Computed values

Calculations on the reaction Ru(CH3)Cp(CO)2* → RuCp(CO)2* + CH3* on Ru(0001) precovered with 6.3 CH3 per nm² (slab cell with a surface area of 1.59 nm²) with harmonic transition-state theory on r²SCAN+rVV10//rev-vdW-DF2 (remark: the same calculation in rev-vdW-DF2 missed its lab check on clean surfaces' barriers; the layer rearranges into a higher form than its reference, and a lower one may exist; the search may have missed a lower arrangement of the layer; may be too fast, as any rise to the separated fragments isn't counted) yield a log10 kf(200 °C) in s⁻¹ of 4.4, a log10 kf(300 °C) in s⁻¹ of 5.8 and a log10 kf(400 °C) in s⁻¹ of 6.9.

With harmonic transition-state theory on RPBE//rev-vdW-DF2, we obtain for *N2H4 → *NH2NH + *H on PF3*-precovered Rh(111), 3.0 PF3* nm⁻² (slab cell with a surface area of 1.01 nm²) a log10 kf(200 °C) in s⁻¹ of 4.1, a log10 kf(300 °C) in s⁻¹ of 5.7, a log10 kf(400 °C) in s⁻¹ of 6.8 and a log10 kb (s⁻¹ per site, unit coverages) at 300 °C of 3.9.

With harmonic transition-state theory on rev-vdW-DF2, we obtain for the reaction OCCH2CO* → CH2CO* + CO* on Ir(100) (remark: this method missed its lab check on barriers) a log10 kf(200 °C) in s⁻¹ of 8.4, a log10 kf(300 °C) in s⁻¹ of 9.4, a log10 kf(400 °C) in s⁻¹ of 10.1 and a log10 kb (s⁻¹ per site, unit coverages) at 300 °C of -1.6.